Calculated properties

the gas-phase conversion of Nb(OH)₃Cl₂ to Nb(OH)₄Cl via protonolysis by H₂O with release of HCl was studied in ωB97X-D3(BJ), where its bond length r(Nb–Cl) (reactant 1, reacting bond) equals 2.39 Å, its MBO(Nb–Cl) for the reacting bond in the first reactant equals 0.88, its Hirshfeld stockholder charge of the first reactant's niobium atom equals 0.92 e, its reacting H-O bond distance in reactant 2 equals 0.96 Å and its Mayer bond order of the reacting H-O bond in the second reactant equals 1.00.